DFT results

[HSE06] intermetallic ScIr2Ga4 (space group R-3m, rhombohedral): bulk modulus = 158 GPa
[r²SCAN0+SOC] AuTaF6 (space group P42/mcm): computed smallest direct gap = 4.261 eV
[r2SCAN] intermetallic NbFe3 (space group Pm-3m, cubic) (remark: doubtful): elastic constant C11 = 26.00 GPa, elastic constant C12 = 275.6 GPa, elastic constant C44 = -139.2 GPa
[PBEsol] In4Al2P3As3 (space group P3m1): mean electron effective mass = 0.06 m_e
[HSE06] FeZnPb2O6 (iron zinc lead oxide) (space group R3, rhombohedral), +3% uniaxial strain along [0001], other dimensions held: largest spin moment on one atom = 4.155 μB
[PBEsol] MoNi2Si2 (molybdenum nickel silicide) (space group I4/mmm, tetragonal): bulk modulus = 220 GPa
[mBJ] NaSrGeNbO6 (space group F-43m, cubic): mean electron effective mass = 1.39 m_e
[mBJ] ordered In0.375Ga0.5Al0.125N (space group Pm, monoclinic): hole mass (harmonic mean over directions) = 0.621 m_e, median energy of the optical transitions = 8.102 eV
[HSE06] AlKSiO4 (space group I-4, tetragonal), -1.5% biaxial strain in the (001) plane, other dimensions held: computed band gap = 6.58 eV
[r2SCAN] Ba2Y2Sn2O (barium yttrium tin oxide) (space group I4/mmm, tetragonal): volume = 30.5 Å³/atom
[r2SCAN] RbBrI6 (space group R-3m, rhombohedral): hole mass (harmonic mean over directions) = 1.552 m_e
[r2SCAN] Hf2TiO5 (hafnium titanium oxide) (space group Cmc21, orthorhombic), at 2 GPa: volume = 13.5 Å³/atom